Calculations on Li1 N4 Ta3 (Pnnm) with r2SCAN yield a computed energy band gap of 0.0 eV.